DFT results

* P-covered Rh(100) surface (atomic P adlayer), supercell area of 1.16 nm²: RPBE//rev-vdW-DF2 (remark: a forced packing, past saturation) integral formation energy per adsorbate at 14.6 nm⁻², PH₃(g)/H₂(g) references -0.87 eV, integral formation energy per adsorbate at 16.3 nm⁻², PH₃(g)/H₂(g) references -0.66 eV
* an adlayer of CH3CH(CH2)CH3 on Al-terminated Ni2Al3(10-11), 1.21 nm² cell: RPBE//rev-vdW-DF2 (remark: not checked against measurements; the surface itself rearranges; a forced packing, past saturation) integral formation energy per adsorbate at 7.4 nm⁻², CH₄(g)/H₂(g) references 5.83 eV